Simulation summary

| Formula | Space group | Method | Density of states within about 0.2 eV of the Fermi level [states/eV per atom] |
|---|---|---|---|
| PtLa2Si6 | Amm2, orthorhombic | PBE | 0.338 |